Computed values

ωB97M-V//ωB97X-D3(BJ) predicts that gaseous Ru(dmpd) (name: (2,4-dimethylpentadienyl)ruthenium) has a Ru 4d share of the extra electron's orbital in the relaxed anion of 44 %, a Ru 5s share of the extra electron's orbital in the relaxed anion of 23 %, a C 2p share of the extra electron's orbital in the relaxed anion of 23 %, a share of the extra electron's orbital in the relaxed anion that lies outside the free atoms' occupied shells of 7 % and a root-mean-square radius of the extra electron's orbital in the relaxed anion of 2.0 Å.
ωB97M-V//ωB97X-D3(BJ) gives gaseous RuCl2(NH2) (name: amidodichlororuthenium) a Ru 4d share of the extra electron's orbital in the relaxed anion of 80 %, a Cl 3p share of the extra electron's orbital in the relaxed anion of 11 %, a Ru 5s share of the extra electron's orbital in the relaxed anion of 5 % and a root-mean-square radius of the extra electron's orbital in the relaxed anion of 1.4 Å.
ωB97M-V//ωB97X-D3(BJ) predicts that gaseous RuH3 (name: ruthenium trihydride) (remark: a ground state's spin is unsure) has a Ru 4d share of the extra electron's orbital in the relaxed anion of 90 %, a Ru 5s share of the extra electron's orbital in the relaxed anion of 9 % and a root-mean-square radius of the extra electron's orbital in the relaxed anion of 1.3 Å.
ωB97M-V//ωB97X-D3(BJ) predicts that gaseous Ru(EtCp)Me (name: (ethylcyclopentadienyl)(methyl)ruthenium) (remark: a ground state's spin is unsure) has a Ru 4d share of the extra electron's orbital in the relaxed anion of 65 %, a C 2p share of the extra electron's orbital in the relaxed anion of 27 % and a root-mean-square radius of the extra electron's orbital in the relaxed anion of 1.8 Å.
ωB97M-V//ωB97X-D3(BJ) gives gaseous Ru(CO)(PF3) (name: carbonyl(trifluorophosphine)ruthenium) a Ru 4d share of the extra electron's orbital in the relaxed anion of 54 %, a P 3p share of the extra electron's orbital in the relaxed anion of 11 %, a C 2p share of the extra electron's orbital in the relaxed anion of 8 %, a P 3s share of the extra electron's orbital in the relaxed anion of 6 %, a O 2p share of the extra electron's orbital in the relaxed anion of 6 % and a C 2s share of the extra electron's orbital in the relaxed anion of 4 %.
ωB97M-V//ωB97X-D3(BJ) predicts that gaseous RuH2(CO)2 (name: dicarbonyldihydridoruthenium) has a Ru 4d share of the extra electron's orbital in the relaxed anion of 81 %, a O 2p share of the extra electron's orbital in the relaxed anion of 9 %, a C 2p share of the extra electron's orbital in the relaxed anion of 9 % and a root-mean-square radius of the extra electron's orbital in the relaxed anion of 1.4 Å.
ωB97M-V//ωB97X-D3(BJ) gives gaseous RuClBr2 (name: dibromochlororuthenium) a Ru 4d share of the extra electron's orbital in the relaxed anion of 84 %, a Ru 5s share of the extra electron's orbital in the relaxed anion of 10 % and a root-mean-square radius of the extra electron's orbital in the relaxed anion of 1.2 Å.
ωB97M-V//ωB97X-D3(BJ) gives gaseous Ru(OMe)3 (name: trimethoxoruthenium) (remark: a ground state's spin is unsure) a Ru 4d share of the extra electron's orbital in the relaxed anion of 76 %, a Ru 5s share of the extra electron's orbital in the relaxed anion of 15 %, a O 2p share of the extra electron's orbital in the relaxed anion of 6 % and a root-mean-square radius of the extra electron's orbital in the relaxed anion of 1.4 Å.
ωB97M-V//ωB97X-D3(BJ) predicts that gaseous Ru(cod)(CO) (name: carbonyl(1,5-cyclooctadiene)ruthenium) has a Ru 4d share of the extra electron's orbital in the relaxed anion of 46 %, a C 2p share of the extra electron's orbital in the relaxed anion of 36 %, a O 2p share of the extra electron's orbital in the relaxed anion of 5 %, a share of the extra electron's orbital in the relaxed anion that lies outside the free atoms' occupied shells of 6 % and a root-mean-square radius of the extra electron's orbital in the relaxed anion of 1.9 Å.
ωB97M-V//ωB97X-D3(BJ) predicts that gaseous Ru(CO)2(PF3) (name: dicarbonyl(trifluorophosphine)ruthenium) has a Ru 4d share of the extra electron's orbital in the relaxed anion of 38 %, a C 2p share of the extra electron's orbital in the relaxed anion of 21 %, a P 3s share of the extra electron's orbital in the relaxed anion of 10 %, a O 2p share of the extra electron's orbital in the relaxed anion of 9 %, a Ru 5s share of the extra electron's orbital in the relaxed anion of 4 % and a P 3p share of the extra electron's orbital in the relaxed anion of 4 %.
ωB97M-V//ωB97X-D3(BJ) gives gaseous Ru(allyl) (name: (allyl)ruthenium) (remark: a ground state's spin is unsure; spin-contaminated; lacks the spin-orbit correction) a Ru 4d share of the extra electron's orbital in the relaxed anion of 89 %, a Ru 5s share of the extra electron's orbital in the relaxed anion of 6 % and a root-mean-square radius of the extra electron's orbital in the relaxed anion of 1.2 Å.
ωB97M-V//ωB97X-D3(BJ) gives gaseous Ru(CO)3(thf) (name: tricarbonyl(tetrahydrofuran)ruthenium) a Ru 4d share of the extra electron's orbital in the relaxed anion of 38 %, a C 2p share of the extra electron's orbital in the relaxed anion of 27 %, a C 2s share of the extra electron's orbital in the relaxed anion of 12 %, a O 2p share of the extra electron's orbital in the relaxed anion of 12 %, a share of the extra electron's orbital in the relaxed anion that lies outside the free atoms' occupied shells of 9 % and a root-mean-square radius of the extra electron's orbital in the relaxed anion of 1.9 Å.
ωB97M-V//ωB97X-D3(BJ) gives gaseous RuF3Cl (name: chlorotrifluororuthenium) a Ru 4d share of the extra electron's orbital in the relaxed anion of 79 %, a Ru 5s share of the extra electron's orbital in the relaxed anion of 12 %, a F 2p share of the extra electron's orbital in the relaxed anion of 6 % and a root-mean-square radius of the extra electron's orbital in the relaxed anion of 1.2 Å.
ωB97M-V//ωB97X-D3(BJ) gives gaseous Ru(OH)3 (name: trihydroxoruthenium) (remark: a ground state's spin is unsure) a Ru 4d share of the extra electron's orbital in the relaxed anion of 68 %, a Ru 5s share of the extra electron's orbital in the relaxed anion of 26 % and a root-mean-square radius of the extra electron's orbital in the relaxed anion of 1.5 Å.
ωB97M-V//ωB97X-D3(BJ) gives gaseous RuCl(CO) (name: carbonylchlororuthenium) a Ru 4d share of the extra electron's orbital in the relaxed anion of 100 % and a root-mean-square radius of the extra electron's orbital in the relaxed anion of 1.1 Å.
ωB97M-V//ωB97X-D3(BJ) gives gaseous Ru(OH)4 (name: tetrahydroxoruthenium) a Ru 4d share of the extra electron's orbital in the relaxed anion of 76 %, a Ru 5s share of the extra electron's orbital in the relaxed anion of 15 %, a O 2p share of the extra electron's orbital in the relaxed anion of 8 % and a root-mean-square radius of the extra electron's orbital in the relaxed anion of 1.3 Å.
ωB97M-V//ωB97X-D3(BJ) gives gaseous Ru(acac)2 (name: bis(acetylacetonato)ruthenium) a Ru 4d share of the extra electron's orbital in the relaxed anion of 81 %, a Ru 5s share of the extra electron's orbital in the relaxed anion of 16 % and a root-mean-square radius of the extra electron's orbital in the relaxed anion of 1.3 Å.
ωB97M-V//ωB97X-D3(BJ) predicts that gaseous RuCl2(CO)3 (name: tricarbonyldichlororuthenium) has a Ru 4d share of the extra electron's orbital in the relaxed anion of 46 %, a C 2p share of the extra electron's orbital in the relaxed anion of 16 %, a C 2s share of the extra electron's orbital in the relaxed anion of 14 %, a Cl 3p share of the extra electron's orbital in the relaxed anion of 11 %, a O 2p share of the extra electron's orbital in the relaxed anion of 7 % and a share of the extra electron's orbital in the relaxed anion that lies outside the free atoms' occupied shells of 5 %.
ωB97M-V//ωB97X-D3(BJ) predicts that gaseous RuEt(CO) (name: carbonyl(ethyl)ruthenium) (remark: a ground state's spin is unsure) has a Ru 4d share of the extra electron's orbital in the relaxed anion of 62 %, a Ru 5s share of the extra electron's orbital in the relaxed anion of 34 % and a root-mean-square radius of the extra electron's orbital in the relaxed anion of 1.7 Å.
ωB97M-V//ωB97X-D3(BJ) gives gaseous RuCpH (name: (cyclopentadienyl)hydridoruthenium) (remark: a ground state's spin is unsure) a Ru 4d share of the extra electron's orbital in the relaxed anion of 65 %, a C 2p share of the extra electron's orbital in the relaxed anion of 29 %, a share of the extra electron's orbital in the relaxed anion that lies outside the free atoms' occupied shells of 6 % and a root-mean-square radius of the extra electron's orbital in the relaxed anion of 1.8 Å.
ωB97M-V//ωB97X-D3(BJ) predicts that gaseous RuF3(OH) (name: trifluoro(hydroxo)ruthenium) has a Ru 4d share of the extra electron's orbital in the relaxed anion of 77 %, a Ru 5s share of the extra electron's orbital in the relaxed anion of 14 %, a F 2p share of the extra electron's orbital in the relaxed anion of 5 % and a root-mean-square radius of the extra electron's orbital in the relaxed anion of 1.2 Å.